Mg(SO3F)2·2H2O in P21/c, No. 14; DD-r²SCANH; DD-r²SCANH Eg(min. direct) − Eg(fundamental): 0.00 eV
BaHfF6 in R-3, No. 148; DD-r²SCANH with spin-orbit coupling; DD-r²SCANH Eg(min. direct) − Eg(fundamental): 0.00 eV
BaBeI4 in P4/nbm, No. 125; DD-r²SCANH with spin-orbit coupling; DD-r²SCANH Eg(min. direct) − Eg(fundamental): 0.00 eV
Rb2NaBiF6 in Fm-3m; DD-r²SCANH with spin-orbit coupling; DD-r²SCANH Eg(min. direct) − Eg(fundamental): 0.21 eV
Tl3AlF6 in Fm-3m, No. 225; DD-r²SCANH with spin-orbit coupling; DD-r²SCANH Eg(min. direct) − Eg(fundamental): 0.00 eV
RbSnF3 in R3m; DD-r²SCANH with spin-orbit coupling; DD-r²SCANH Eg(min. direct) − Eg(fundamental): 0.00 eV
PTeO3F3 in Cc, No. 9; DD-r²SCANH with spin-orbit coupling; DD-r²SCANH Eg(min. direct) − Eg(fundamental): 0.08 eV
Lu3O4Cl in Cmcm; DD-r²SCANH with spin-orbit coupling; DD-r²SCANH Eg(min. direct) − Eg(fundamental): 0.00 eV
Ca2CoH5 in I4mm, No. 107; DD-r²SCANH; DD-r²SCANH Eg(min. direct) − Eg(fundamental): 0.04 eV
HgBrCl in Pnma, No. 62; DD-r²SCANH with spin-orbit coupling; DD-r²SCANH Eg(min. direct) − Eg(fundamental): 0.00 eV
KReO4 in I41/a; DD-r²SCANH with spin-orbit coupling; DD-r²SCANH Eg(min. direct) − Eg(fundamental): 0.00 eV
Bi2O3 in P-421c, No. 114; DD-r²SCANH with spin-orbit coupling; DD-r²SCANH Eg(min. direct) − Eg(fundamental): 0.00 eV
K2LaClF4 in P4/mmm, No. 123; DD-r²SCANH with spin-orbit coupling; DD-r²SCANH Eg(min. direct) − Eg(fundamental): 0.00 eV
KAsF6 in R-3, No. 148; DD-r²SCANH with spin-orbit coupling; DD-r²SCANH Eg(min. direct) − Eg(fundamental): 0.00 eV
Tl4CdI6 in P4/mnc, No. 128; DD-r²SCANH with spin-orbit coupling; DD-r²SCANH Eg(min. direct) − Eg(fundamental): 0.00 eV
Pb3Zn3WO6(PO4)2 in P321, No. 150; DD-r²SCANH with spin-orbit coupling; DD-r²SCANH Eg(min. direct) − Eg(fundamental): 0.09 eV
Cs2Mg(TeO3)2 in R-3m, No. 166; DD-r²SCANH with spin-orbit coupling; DD-r²SCANH Eg(min. direct) − Eg(fundamental): 0.05 eV
AgPa(BO3)2 in R-3, No. 148; DD-r²SCANH with spin-orbit coupling; DD-r²SCANH Eg(min. direct) − Eg(fundamental): 0.06 eV
Rb6(As2O7)(ClO4)2 in R-3m, No. 166; DD-r²SCANH with spin-orbit coupling; DD-r²SCANH Eg(min. direct) − Eg(fundamental): 0.00 eV
Cs3Sr2Cl7 in I4/mmm, No. 139; DD-r²SCANH with spin-orbit coupling; DD-r²SCANH Eg(min. direct) − Eg(fundamental): 0.08 eV
RbAu3Se2 in P-3m1, No. 164; DD-r²SCANH with spin-orbit coupling; DD-r²SCANH Eg(min. direct) − Eg(fundamental): 0.47 eV
Rb2PbO3 in Pnma, No. 62; DD-r²SCANH with spin-orbit coupling; DD-r²SCANH Eg(min. direct) − Eg(fundamental): 0.00 eV
SrAuTeF in Cmme, No. 67; DD-r²SCANH with spin-orbit coupling; DD-r²SCANH Eg(min. direct) − Eg(fundamental): 0.36 eV
MgHfF6 in Fm-3m, No. 225; DD-r²SCANH with spin-orbit coupling; DD-r²SCANH Eg(min. direct) − Eg(fundamental): 0.00 eV